DFT results

formula & symmetry & system & method & remark & result \\
\hline
Ga$_{3}$Sc$_{10}$As$_{3}$ & P-62m & Ti on the Sc site (Ti$_{\mathrm{Sc}}$) (next to 3 As, 3 Ga and 2 Sc), with 5% titanium & LDA & doubtful: the average over energy may be far from the value at the Fermi level itself, and can even change the other way & density of states within about 0.4 eV of the Fermi energy 0.824 states/eV per atom \\
Cd$_{2}$Ba$_{4}$As$_{3}$P & Cm & - & HSE06 & - & heat of formation -1.03 eV per atom \\
BeSe8 & P1 & middle pair & HSE06+D3(BJ) & doubtful: it includes the strain energy of another functional's geometry & E$_{int}$ of the pair (< 0 for attraction) -1.318 eV \\
Zr2AlN & R-3m & - & r2SCAN & - & density of states within about 0.2 eV of the Fermi energy 0.361 states/eV per atom; avg. Fermi velocity v$_{F}$ 4.947 10⁵ m/s \\
Sn$_{2}$O$_{3}$ & - & Sb on the Sn site (Sb$_{\mathrm{Sn}}$) (6-fold site) in a sheet, 1 in every 12 substituted & PBEsol & - & net μ$_{spin}$ per cell 1 μ_B; maximum local spin moment 0.155 μ_B \\
AlZr$_{2}$Si$_{2}$ & - & (100)-oriented slab, slab thickness of about 8 Å, indexed in the ordered cell, Al atoms nearest the surface replaced with In & HSE06 & - & workfunction 4.25 eV \\
Bi$_{3}$ScO$_{6}$ & P2$_{1}$/c & neutral vacancy on the O sublattice (V$_{\mathrm{O}}$) (site 1 of 3), 40 atoms per supercell, pure elements as reference & HSE06 & doubtful: it includes the strain energy of another functional's geometry & defect formation energy 3.45 eV \\
Ga$_{5}$InSe$_{5}$S & Cm & neutral interstitial Se (Se$_{\mathrm{i}}$), supercell size: 36 atoms & r²SCAN+D3(BJ) & - & maximum host-atom displacement Δr$_{max}$ 1.127 angstrom \\
trirutile-type Bi$_{2}$MgO$_{6}$ & - & Cr on the Bi site (Cr$_{\mathrm{Bi}}$), 1 in every 8 substituted & PBEsol+U & - & net μ$_{spin}$ per cell 0.957 μ_B; maximum local spin moment 1.246 μ_B \\
MgBaO$_{2}$ & Pnma & - & PBEsol & - & lattice constant a 5.955 angstrom; cell parameter along the b axis 3.465 angstrom; unit-cell edge length c 11.98 angstrom; theoretical density 5.203 g/cm3; average nearest-neighbour interatomic distance 2.168 angstrom; smallest interatomic separation 1.956 angstrom \\
(10-10) Ni$_{4}$Sr$_{2}$GeSi surface & P-3m1 & film thickness 7.0 Å & r2SCAN & - & E$_{surf}$ 1.54 J/m2 \\
InOsBa$_{2}$O$_{6}$ & Fm-3m & - & r²SCAN+rVV10 & not the ground state & maximum local spin moment 1.593 μ_B \\